First-principles data

MFM capacitor at V = 0 (film: Pca21 Hf₀.₅Zr₀.₅O₂ (001), both electrodes: W (110)), 8 cation planes thick, ordered alloy, bcc W strained to fit the film, abrupt single-domain model, polarization counted from cubic fluorite, with Al in place of all the outermost cations and 1/2 O removed for each outermost cation at its top interface, polarized toward the top interface, planes counted from the interface that the polarization points away from by r²SCAN+rVV10 (remark: not checked against measurements) -> mean net Bader charge on the cations of cation layer 1 2.44 e, mean net Bader charge on the cations of cation layer 2 2.67 e, mean net Bader charge on the cations of cation layer 3 2.67 e, mean net Bader charge on the cations of cation layer 4 2.67 e, mean net Bader charge on the cations of cation layer 5 2.67 e, mean net Bader charge on the cations of cation layer 6 2.67 e
amorphous Al₂O₃ with a surface F density of 7.2 nm⁻², HfCl4 adsorbed, 1.11 nm² supercell, gas pressure 10 Pa by transition-state theory on ωB97M-V//r²SCAN+rVV10 (remark: not checked against measurements; includes a rearrangement of the surface; one patch of a glass that a learned potential made; the slab has a lower form) -> log10 of the equilibrium fractional coverage of the molecular (non-dissociated) precursor state at 250 °C, ignoring its reactions 0.0
adsorbate-free Mo(110), band of the up-and-down vibration of H bonded to three Mo (mixed with the in-plane vibration of H bonded to three Mo; one mode per cell) at the reacting site before the step Cl* + H* → HCl (earlier: HCl dissociates at a bond to H), cell covering 1.1 square nanometres by r²SCAN+rVV10 (remark: such values missed their lab check in r2SCAN+rVV10) -> harm. freq. 1142 cm-1, harmonic frequency with H replaced by D 808 cm-1
InP(110) slab, initially bare, with H surface coverage of 8.2 atoms per square nanometre, simulation cell with a 1.47 nm² cross-section parallel to the surface by RPBE//r²SCAN+rVV10 (remark: r2SCAN+rVV10 missed its lab check on level shifts) -> modification-induced vacuum level shift, measured against the potential deep inside the slab -0.10 eV
otherwise clean Si(001)-2×1 under −1.5% in-plane strain, reaction SiH2Cl* → SiHCl* + H* (decomposition of an adsorbed fragment; the group's H moves to a surface Si atom that is three or more bonds from its site, and its Si atom bonds to a surface Si atom that is two bonds from its site) at the two atoms of one dimer (Si-SiH2Cl and Si-Cl), cell cross-section 2.29 nm² parallel to the surface by transition-state theory on RPBE//r²SCAN+rVV10 (remark: r2SCAN+rVV10 missed its lab check on barriers; a lower path may exist) -> log10 of the rate coefficient for crossing the barrier, in s⁻¹, at 400 °C -0.1, log10 of the rate coefficient for crossing the barrier, in s⁻¹, at 600 °C 2.7, log10 of the rate coefficient for crossing the barrier, in s⁻¹, at 800 °C 4.5, log10 of the rate coefficient for crossing the barrier, in s⁻¹, at 1000 °C 5.7
Ru2Al3 (space group I4/mmm), antisite disorder, long-range order parameter 0.90, where 1 is ordered and 0 random by LDA on PBEsol geometries (remark: run without spin, though such a defect may be magnetic) -> DOS at EF 0.38 states/(eV atom), total energy per atom referenced to the perfect lattice 0.085 eV atom⁻¹
amorphous In-Ga-Zn-O (In:Ga:Zn = 5:1:3), Ga atom (neighbours O at 1.77, 1.86, 1.87 and 1.88 Å; nearest metal Zn at 3.03 Å), defect-free quenched configuration #2 by HSE06 ΔSCF on r²SCAN geometries (remark: not checked against measurements; a learned potential made the glass) -> Ga 2p core-level binding energy shift relative to the Ga average in the defect-free film -0.01 eV
aqueous cleavage of the Si-H bond of SiH-H on an edge of a ten-atom cage cut from silicon and capped with H, as on a (100) face (a cluster model of silicon) by HF, 3 extra explicit H2O, [etchant] = 1 M, associative pathway by ωB97M-V/C-PCM//B3LYP-D4 (remark: this method missed its lab check; the change with temperature is unreliable) -> log10 of the pseudo-first-order Eyring rate constant per bond in s⁻¹ at 80 °C and 1 mol/L etchant -3.0